{"compound": "Ca3NiSi3", "space_group": "C2/m, no. 12", "method": "r2SCAN", "3d-projected local density of states at the Fermi level per eV per calcium atom": 0.28, "3d-projected local density of states at the Fermi level per eV per nickel atom": 0.62, "3p-projected local density of states at the Fermi level per eV per silicon atom": 0.36}
{"compound": "As2CuRhSr", "space_group": "I-4m2, no. 119", "method": "r2SCAN", "4d-projected local density of states at the Fermi level per eV per strontium atom": 0.43, "4d-projected local density of states at the Fermi level per eV per rhodium atom": 1.01, "3d-projected local density of states at the Fermi level per eV per copper atom": 0.26, "4s-projected local density of states at the Fermi level per eV per arsenic atom": 0.041, "4p-projected local density of states at the Fermi level per eV per arsenic atom": 0.57}
{"compound": "ClCu3O8Se2Y", "space_group": "Pmmn, no. 59", "method": "r2SCAN", "electron effective mass [m_0]": 3.60}
{"compound": "AgBr6Rb2V", "space_group": "C2/m, no. 12", "method": "r²SCAN+U+rVV10", "b-axis electron effective mass [m_0]": 2.8, "electron effective mass along the a axis [m_0]": 39}
{"compound": "B18Ba2Y", "space_group": "P4/mmm, no. 123", "method": "r2SCAN", "mean Ba Bader volume [Å^3]": 21.5, "mean Y Bader volume [Å^3]": 15.6, "mean B Bader volume [Å^3]": 9.1}
{"compound": "Eu2LuS3", "space_group": "P-3m1", "method": "r2SCAN", "nearest-neighbour bond length d(Lu–S) [Å]": 2.73, "nearest-neighbour bond length d(Eu–S) [Å]": 2.87}
{"compound": "Bi3S4", "space_group": "C2/m, no. 12", "method": "r²SCAN+rVV10", "elastic tensor component C11 [GPa]": 54.6, "elastic tensor component C12 [GPa]": 39.5, "elastic tensor component C13 [GPa]": 37.5, "elastic tensor component C22 [GPa]": 64.1, "elastic tensor component C23 [GPa]": 41.3, "elastic tensor component C33 [GPa]": 60.7}
{"compound": "O8SrTi4", "space_group": "C2/m, no. 12", "method": "r²SCAN+U", "mean Sr Bader volume [Å^3]": 19.5, "mean Ti Bader volume [Å^3]": 7.5, "mean O Bader volume [Å^3]": 15.4}